r2SCAN ΔSCF on r2SCAN+rVV10 geometries predicts that a surface Ru atom (bonded to 9 Ru, and to C of the adsorbate; 0.1 Å above the adsorbate-free surface's top heavy atom) beside the adsorbed product of the step Ni(CO)4 → Ni(CO)3* + CO* on clean Ru(0001) (at a coverage of 0.99/nm²) (remark: its lab check passed, but had no case like this; the product may have lower forms) has a Ru 3d5/2 BE (vs. EF, one-point calibration to experiment) of 279.92 eV, a Ru 3d5/2 CLS relative to the substrate component of -0.07 eV, an initial-state part of BE(Ru 3d5/2) − BE(substrate Ru 3d5/2) of -0.24 eV and a ΔBE_final(Ru 3d5/2) vs. substrate peak of 0.17 eV.